When a gain peak (mostly the C-H stretch of CH2 bonded to C and N; the higher in wavenumber of 2 such) in the infrared difference spectrum (after less before, reacting groups only, field normal to the surface, 20 cm-1 line width) of the step Si-H* + Hf(NEtMe)4 → Si-Hf(NEtMe)3* + HNEtMe on Si(111):H with one H on every atop site (1.2 nm² surface cell) is calculated with r2SCAN+rVV10 (remark: the product may have lower forms), the harmonic wavenumber is 3043 1/cm.